Calculated properties

An In atom (neighbours O at 2.17, 2.17, 2.20, 2.20 and 2.20 Å; H at 1.94 Å; nearest metal Zn at 2.99 Å; 1.94 Å from the defect) at an O vacancy holding one H (charge 0; as H on metal; the missing O was bonded to 2 In and 1 Ga; nearest metals Ga at 1.7 Å, In at 2.0 Å, In at 2.4 Å, Ga at 3.3 Å and Zn at 3.4 Å) in amorphous InGaZnO₄ cooled from the melt at 3 K/ps was studied in DFT (r2SCAN) (remark: not checked against measurements; a learned potential made the glass; it may ionize in a larger cell; this method's Ga and In couplings were 30 to 70% too small in two measured radicals; the isotropic part lacks core polarization; this form is never the stable one in HSE06), where its isotropic hyperfine constant A_iso of ¹¹⁵In equals 503 MHz, its ¹¹⁵In A-tensor principal value (smallest by absolute value) equals 484 MHz, its ¹¹⁵In hyperfine interaction along the principal axis of second-strongest coupling equals 486 MHz and its largest-magnitude eigenvalue of the In-115 hyperfine matrix equals 541 MHz.